DFT results

## bare RuAl(110) surface, surface Ru atom (bonded to 6 Al and 4 Ru, and to 2 C of the adsorbate; 0.1 Å above the adsorbate-free surface's top heavy atom; one of 2 alike) beside intact adsorbed pyrrole, surface coverage 1.00 nm⁻²
r2SCAN ΔSCF on r2SCAN+rVV10 geometries results
remark: its lab check passed, but had no case like this; its calibration, in a metal, may not carry over
Ru 3d5/2 core-level binding energy (CLBE, Fermi-level reference, aligned to one measured peak): 278.92 eV

## clean (0001) surface of ruthenium, surface Ru atom (bonded to 9 Ru, and to C of the adsorbate; level with the adsorbate-free surface's top heavy atom; one of 3 alike) beside the adsorbed product of the step GaMe3 → GaMe2* + Me*, surface coverage 0.99 nm⁻²
RPBE ΔSCF on r2SCAN+rVV10 geometries results
remark: its lab check passed, but had no case like this; the product may have lower forms
Ru 3d5/2 core-level binding energy (CLBE, Fermi-level reference, aligned to one measured peak): 279.79 eV
Ru 3d5/2 BE shift from the substrate signal: -0.20 eV